[r2SCAN] orthorhombic Pd5Pt7Al4 in Amm2 (remark: doubtful: it includes the strain energy of another functional's geometry): enthalpy of mixing ΔH_mix from the P4/mbm end members Pt3Al and Pd3Al = -8.914 meV/atom